{"formula": "single Ru adatom on α-cristobalite SiO2(101) with 2.4 OSiMe3 and 2.4 OH per nm²", "case": "unreacted with the surface", "xc": "HSE06+D3(BJ)//r2SCAN+rVV10", "remark": "the same calculation in r2SCAN+rVV10 missed its lab check; rests on an intact structure that is metastable against reacting with the surface", "binding energy against the free atom (positive if bound) [eV]": 0.74}
{"formula": "isolated Al adatom on free-standing single-layer antimonene (β phase)", "xc": "rev-vdW-DF2", "remark": "its spin or shape changed in this method; such values missed their lab check", "transition level above valence band (+1/0) [eV]": -0.12, "transition level below conduction band (+1/0) [eV]": 1.34, "transition level relative to the vacuum level (+1/0) [eV]": -5.08, "transition level above valence band (0/-1) [eV]": 0.92, "transition level below conduction band (0/-1) [eV]": 0.30, "transition level relative to the vacuum level (0/-1) [eV]": -4.04}
{"formula": "the reaction AlH(CH3)2* → Al(CH3)2* + H* on Al-terminated Al3Ta(110) precovered with 7.2 Br per nm²", "case": "1.4 nm² cell", "xc": "harmonic transition-state theory on rev-vdW-DF2", "remark": "this method missed its lab check on clean surfaces' barriers; the surface itself rearranges; the layer rearranges into a lower form than its reference; the layer has a lower arrangement that the search missed; the barrier may be too high, as the path starts above the reactants' lowest state; the saddle has no imaginary mode on a rigid slab; counts from the reactant's rearranged layer; the top may be too high, as its layer is in a higher form than the reactant's; may include a further rebuilding of the surface", "log10 of the forward rate constant in s⁻¹ (200 °C)": 1.0, "log10 of the forward rate constant in s⁻¹ (300 °C)": 2.9, "log10 of the forward rate constant in s⁻¹ (400 °C)": 4.2}
{"formula": "wurtzite InN", "sg": "P63mc", "case": "Hf on In's site, charge +1, no free-carrier scattering, 1e20 defects/cm³", "xc": "HSE06 (partly with r2SCAN force constants) + T-matrix and Boltzmann transport", "remark": "the same calculation in r2SCAN missed its lab check on dopants that give free carriers; the defect's scattering is probably a little low", "mean phonon-defect scattering rate (0.5 THz) [ns⁻¹]": 0.0083, "mean phonon-defect scattering rate (1 THz) [ns⁻¹]": 0.13, "mean phonon-defect scattering rate (1.5 THz) [ns⁻¹]": 0.63, "mean phonon-defect scattering rate (2 THz) [ns⁻¹]": 1.9, "mean phonon-defect scattering rate (3 THz) [ns⁻¹]": 6.9, "mean phonon-defect scattering rate (4 THz) [ns⁻¹]": 5.0}
{"formula": "Ta", "sg": "P42/mnm", "case": "interstitial Ag", "xc": "RPBE on r2SCAN geometries", "remark": "not checked against measurements", "solution energy (against bulk Ag) [eV]": 4.29}
{"formula": "β-Ga2O3", "case": "Zn_Ga–Ge_Ga complex, charge +1, spin 1/2, on the Ga site with 4 O at a mean 1.84 Å and the Ga site with 4 O at a mean 1.84 Å, about C1 symmetry, nucleus: Ge with 4 O at 1.74 to 1.78 Å, part of the defect, 4.73 Å from the atom with the most spin", "xc": "HSE", "quadrupole coupling eQVzz/h of ⁷³Ge [MHz]": -19.3, "field-gradient asymmetry η": 0.21, "net spin on the atom (in its Voronoi cell) [electrons]": 0.000}
{"formula": "MoS2 multilayer of 6 layers stacked AbA CaC AbA BcB CaC AbA", "case": "sites lettered from the bottom, anions in capitals", "xc": "optB86b-vdW", "remark": "not checked against measurements", "mean electrostatic potential at layer 2's atoms minus layer 1's (from the bottom) [mV]": 65.3, "mean electrostatic potential at layer 3's atoms minus layer 2's (from the bottom) [mV]": -58.1, "mean electrostatic potential at layer 4's atoms minus layer 3's (from the bottom) [mV]": -59.4, "mean electrostatic potential at layer 5's atoms minus layer 4's (from the bottom) [mV]": -59.6, "mean electrostatic potential at layer 6's atoms minus layer 5's (from the bottom) [mV]": -66.5}
{"formula": "amorphous InGaZnO4 generated with a cooling rate of 3 K/ps", "case": "O atom (of those within 4 Å) whose 1s level changes most at an O vacancy holding one H (charge -1; with two electrons trapped on metals)", "xc": "r²SCAN", "remark": "such values missed their lab check; a learned potential made the glass; some sites may ionize in a larger cell; some sites include a lasting rearrangement of the glass; most sites are probably less stable than at charge +1", "size of the quadrupole coupling C_Q of ¹⁷O (mean over 29 sites) [MHz]": 3.97, "size of the quadrupole coupling C_Q of ¹⁷O (lowest of 29 sites) [MHz]": 1.70, "size of the quadrupole coupling C_Q of ¹⁷O (highest of 29 sites) [MHz]": 6.23, "scatter (1σ) of the size of the quadrupole coupling C_Q of ¹⁷O (over 29 sites) [MHz]": 1.32, "size of the quadrupole coupling C_Q of ¹⁷O (mean over the 3 sites where it's bonded to 2 Ga and 1 Zn) [MHz]": 4.05, "size of the quadrupole coupling C_Q of ¹⁷O (mean over the 3 sites where it's bonded to 1 Ga and 2 Zn) [MHz]": 5.22}
{"formula": "Si–N bond cleavage by aqueous HF2⁻ in the silicon nitride cluster model Si(OH)3-NHSiH3", "case": "no further explicit waters, etchant at 1 mol/L, associative path", "xc": "LC-ωPBE-D3(BJ)/SMD//B3LYP-D4", "remark": "this method missed its lab check; with so few waters the barrier may be far off; ωB97M-V's Si-N barriers are far below those from measured etch rates", "Gibbs energy barrier at 25 °C (largest rise from the reactants or any minimum reached first) [kJ/mol]": 42.2, "log10 of the Eyring rate per bond in s⁻¹ (25 °C, 1 mol/L of etchant)": 5.4}
{"formula": "amorphous In-Ga-Zn oxide (In:Ga:Zn = 2:1:2)", "case": "O atom (bonded to 2 In and 2 Ga; 2.79 Å from the defect) at an O vacancy holding one H (charge +1; as H on metal; the missing O was bonded to 2 In and 1 Zn; nearest metals In at 2.1 Å, Zn at 2.5 Å, Zn at 2.6 Å, In at 2.7 Å and Zn at 3.2 Å)", "xc": "r²SCAN", "remark": "such values missed their lab check; a learned potential made the glass", "quadrupole coupling C_Q of ¹⁷O [MHz]": 2.90, "field-gradient asymmetry η": 0.17}
{"formula": "amorphous In-Ga oxide (In:Ga = 1:5)", "case": "Ga atom (bonded to 5 O; to 4 O without the defect; 3.55 Å from the defect) at an O vacancy holding two H (charge 0; as two H on metals; the missing O was bonded to 1 In and 2 Ga; nearest metals Ga at 2.0 Å, In at 2.0 Å, Ga at 2.4 Å, Ga at 3.0 Å and Ga at 3.2 Å)", "xc": "r²SCAN", "remark": "such values missed their lab check; a learned potential made the glass", "quadrupole coupling C_Q of ⁷¹Ga [MHz]": 11.2, "field-gradient asymmetry η": 0.48}
{"formula": "hydroxylated rutile SnO2(110), with 4.7 terminal OH and 4.7 bridging OH per nm²", "case": "etch step *Sn + *OH + HCl(g) + H2O(g) → *Sn-Cl + H2O(g) + H2O(g) (HCl turning OH into H2O, with H2O as the proton's relay), 1.29 nm² cell", "xc": "RPBE//r2SCAN+rVV10", "remark": "not checked against measurements; a barrierless path may exist; may be too low, as electrons may enter the slab's coarsely sampled conduction band; sensitive to the slab's thickness", "activation barrier (from the adsorbed state) [eV]": 0.88}
{"formula": "gaseous InMe2(OH2)", "case": "name: aquadimethylindium", "xc": "binary-encounter-Bethe (BEB) theory on G0W0 levels//ωB97X-D3(BJ)", "remark": "not checked against measurements", "electron energy at the peak of the ionization cross section [eV]": 72}
{"formula": "α-Al2O3", "sg": "R-3c", "case": "interstitial Ta, charge 0, spin 1/2, about C1 symmetry, nucleus: O with 3 Al at 1.81 to 1.93 Å and 1 Ta at 2.18 Å, 2.18 Å from the atom with the most spin", "xc": "r2SCAN on HSE06 geometries", "remark": "the sign means little, as η is near 1", "quadrupole coupling eQVzz/h of ¹⁷O [MHz]": -1.34}
{"formula": "reaction Zr(CH3)Cp2* → Zr(CH3)(Cp)* + (Cp)* on Al-terminated D023-ZrAl3(110)", "xc": "harmonic transition-state theory on r2SCAN+rVV10//rev-vdW-DF2", "remark": "the same calculation in rev-vdW-DF2 missed its lab check on barriers; the barrier may be far too high, as the path may not begin at the reactant's lowest pose", "log10 of the forward rate constant in s⁻¹ (200 °C)": 5.0, "log10 of the forward rate constant in s⁻¹ (300 °C)": 6.4, "log10 of the forward rate constant in s⁻¹ (400 °C)": 7.5, "log10 of the backward rate constant in s⁻¹ (300 °C, per site at unit coverages)": 1.8}
{"formula": "an N vacancy near the interface of pseudomorphic Al0.5Ga0.5N on GaN(0001)", "case": "1.5 Å into the Al0.5Ga0.5N from interface 2, the N face, (000-1), of GaN against Al0.5Ga0.5N, at a site bonded to 2 Al + 2 Ga", "xc": "HSE", "remark": "one site in one model; a metastable level; this method missed its lab check", "vertical level above valence band of GaN (charge +2 to +1) [eV]": 1.45, "relaxation energy after the vertical transition (charge +2 to +1) [eV]": 1.06, "vertical level above valence band of GaN (charge +1 to +2) [eV]": -0.44, "relaxation energy after the vertical transition (charge +1 to +2) [eV]": 0.82, "mass-weighted displacement ΔQ between the charge states (+2/+1) [amu^½ Å]": 3.7}
{"formula": "reaction of SiBr4 with Si2Cl6 to form SiBr3SiCl3 and SiBrCl3 in the gas phase", "xc": "PW6B95-D3(BJ)//ωB97X-D3(BJ)", "remark": "not checked against measurements", "reaction enthalpy at 298 K [kJ/mol]": -7.9}
{"formula": "amorphous In-Ga oxide (In:Ga = 1:2)", "case": "O atom (bonded to 1 In and 2 Ga; 2.72 Å from the defect) at interstitial H (charge -1; as H on metal; nearest metals Ga at 1.6 Å, Ga at 2.2 Å, Ga at 2.6 Å, In at 2.8 Å and Ga at 3.1 Å)", "xc": "r²SCAN", "remark": "not checked against measurements; a learned potential made the glass; usually not the lowest form at this charge; without the cell's charged background, about 0.2 eV higher per unit of positive charge; with the core hole its sign may differ", "initial-state O 1s binding-energy shift (relative to its element's mean in the defect-free film) [eV]": -0.66, "initial-state O 1s binding-energy shift (relative to the same atom without the defect) [eV]": 0.20}
{"formula": "gas-phase abstraction reaction of B(CH3)3 with OH to give B(CH2)(CH3)2 and H2O", "xc": "transition-state theory with Eckart tunneling on CCSD(T)//ωB97X-D3(BJ)", "remark": "this method's rates of abstraction were about tenfold off measurements", "log10 of the rate constant in cm³ molecule⁻¹ s⁻¹ (100 °C, high-pressure limit)": -13.2, "log10 of the rate constant in cm³ molecule⁻¹ s⁻¹ (200 °C, high-pressure limit)": -13.0, "log10 of the rate constant in cm³ molecule⁻¹ s⁻¹ (300 °C, high-pressure limit)": -12.8, "log10 of the rate constant in cm³ molecule⁻¹ s⁻¹ (400 °C, high-pressure limit)": -12.6}
{"formula": "ordered In0.125Al0.875N", "sg": "Cm, monoclinic", "case": "Pt_In center, an ordered alloy", "xc": "r2SCAN with HSE06 band edges", "remark": "spin-orbit coupling matters here, and is left out; less sure for a partly filled d or f shell; a charge may not be stable; an unsure finite-size correction; the host's gap may be too narrow", "transition level above valence band (+3/+2) [eV]": 0.23, "transition level below conduction band (+3/+2) [eV]": 4.30}
{"formula": "WSi2(110)/w-Al0.86B0.14N(0001)/WSi2(110) heterostructure under short-circuit boundary conditions", "case": "8 cation planes thick, ordered alloy with zigzag chains of the rarer cation, tetragonal WSi2 strained to fit the film, single domain, planes counted from the interface that the polarization points away from", "xc": "r2SCAN+rVV10", "remark": "not checked against measurements; an interface reacted", "density of states at the Fermi level in cation plane 7 [per eV per cation]": 0.0028, "density of states at the Fermi level in cation plane 8 [per eV per cation]": 0.016}
{"formula": "isolated Ar atom on unsupported graphene containing an SW(55-77) defect", "case": "in its physisorption well", "xc": "r2SCAN+rVV10", "distance from the sheet's mid-plane [Å]": 3.10, "lateral distance from the defect's centre [Å]": 1.82, "Bader charge of Ar [e]": 0.00, "shortest distance from the guest Ar to the sheet's C [Å]": 3.52, "largest displacement of an atom of the sheet [Å]": 0.03, "net spin moment [μB]": 0.00}
{"formula": "Rh_Ti in TiSi(210) (Si/Ti-terminated, site depth 0.8 Å)", "case": "axes b < c < a", "xc": "BEEF-vdW on rescaled rev-vdW-DF2 geometries", "remark": "the same calculation in rev-vdW-DF2 missed its lab check on pure metals", "substitution energy (Rh taken from solid Rh, Ti returned to solid Ti) [eV]": 0.39, "segregation energy (from the like site 5.1 Å deep, negative if this site is favored) [eV]": -0.75}
{"formula": "AlRu", "sg": "Pm-3m, cubic", "case": "in tension along [210], other stresses relaxed", "xc": "GGA-PBEsol", "remark": "not checked against measurements; in r2SCAN an instability sets in before the peak", "engineering tensile strain at the peak stress [%]": 17.5}
{"formula": "aqueous [Fe(C9H6NO)(H2O)4]²⁺", "case": "octahedral, sextet, ligand bound by 1 phenolic O and 1 ring N; ligand, in any protonation state: 8-hydroxyquinolinate", "xc": "ωB97M-V/SMD//B3LYP-D4 with no outer waters", "remark": "a ligand is largely a radical, so the oxidation state is only formal", "Wiberg bond order from Fe to the ligand's phenolic O": 0.36, "Wiberg bond order from Fe to the ligand's ring N": 0.23, "Wiberg bond order from Fe to water": 0.17}
{"formula": "α-In2Se3-type monolayer of AlGaSeTe2 with Te-Al-Se-Ga-Te stacking from the bottom", "case": "the polar form is the one with its fourfold metal below, in a form with sixfold metals and the middle anion centred (AbCaB), on the polar form's lattice", "xc": "r²SCAN", "remark": "not checked against measurements; the gap closes away from the polar form, so it's sensitive to the k-mesh; the polar form is unstable", "energy relative to the polar form [meV per 5-atom cell]": 592.91}
{"formula": "the reaction SiO* → O* + Si* on Si-terminated Mo3Si(110) precovered with 11.8 O per nm²", "case": "1.35 nm² cell", "xc": "harmonic transition-state theory on r2SCAN+rVV10//rev-vdW-DF2", "remark": "the same calculation in rev-vdW-DF2 missed its lab check on clean surfaces' barriers; the surface itself rearranges; the layer rearranges into a higher form than its reference, and a lower one may exist; the layer has a lower arrangement that the search missed; the barrier may be too high, as the path starts above the reactants' lowest state; the saddle has no imaginary mode on a rigid slab", "log10 of the forward rate constant in s⁻¹ (200 °C)": -0.5, "log10 of the forward rate constant in s⁻¹ (300 °C)": 1.8, "log10 of the forward rate constant in s⁻¹ (400 °C)": 3.5}
{"formula": "ordered ZnSe0.25S0.75", "sg": "P-43m, cubic", "case": "Ru_Zn center, an ordered alloy", "xc": "DD-RSH-CAM", "distance from the Ru atom to its nearest neighbour, S (charge +2) [Å]": 2.22, "displacement of the Ru atom from the lattice site (charge +2) [Å]": 0.01, "distance from the Ru atom to its nearest neighbour, S (charge +1) [Å]": 2.27, "displacement of the Ru atom from the lattice site (charge +1) [Å]": 0.17, "distance from the Ru atom to its nearest neighbour, S (charge 0) [Å]": 2.41, "displacement of the Ru atom from the lattice site (charge 0) [Å]": 0.09}
{"formula": "tetragonal O3PbTi", "sg": "P4mm, tetragonal", "case": "Ir_Pb center", "xc": "r²SCAN", "Bader charge of the Ir atom (defect charge +3) [e]": 1.95, "Bader charge of the Ir atom (defect charge +2) [e]": 1.62, "Bader charge of the Ir atom (defect charge +1) [e]": 1.28, "Bader charge of the Ir atom (defect charge 0) [e]": 0.94, "Bader charge of the Ir atom (defect charge -1) [e]": 0.60}
{"formula": "diamond-cubic Ge", "case": "P_Ge–Ga_Ge complex, at the measured lattice, charge 0, atom: Ga with 1 P at 2.41 Å and 3 Ge at 2.43 to 2.44 Å, part of the defect", "xc": "PBEsol ΔSCF on r2SCAN geometries", "remark": "such values missed their lab check, which had only other elements; one k-point can split like atoms by about 0.3 eV", "core-level Ga 2p binding-energy shift (relative to Ga on Ge's site at charge -1) [eV]": 0.49}
{"formula": "splitting of an adsorbed CO species into atomic C and atomic O, both adsorbed on Rh(100)", "xc": "optB88-vdW//rev-vdW-DF2", "remark": "the same calculation in rev-vdW-DF2 missed its lab check", "activation barrier from the adsorbed reactant [eV]": 2.13, "energy of the transition state relative to the gas-phase reactant [eV]": 0.07}
{"formula": "cleavage of the Ge–Ge bond in GeH2(GeH3)-GeH3 (Ge cluster model) by HF in aqueous solution", "case": "2 further explicit waters, etchant at 1 mol/L, direct path with no adduct", "xc": "PBE0-D3(BJ)/SMD//B3LYP-D4", "remark": "this method missed its lab check", "Gibbs energy of the reactant complex relative to the separated reactants (25 °C) [kJ/mol]": 23.8, "Gibbs energy of the transition state relative to the separated reactants (Ge-F forms, Ge-Ge breaks and 3 H transfers, 25 °C) [kJ/mol]": 171.3, "Gibbs energy of the product complex relative to the separated reactants (25 °C) [kJ/mol]": 47.8}